When the (10$\bar{1}$0) Ba1 O8 Ru1 V2 surface (space group P$\bar{3}$m1) (film thickness 4.8 Å) is calculated with DFT-HSE06, the electron affinity is 4.7 eV.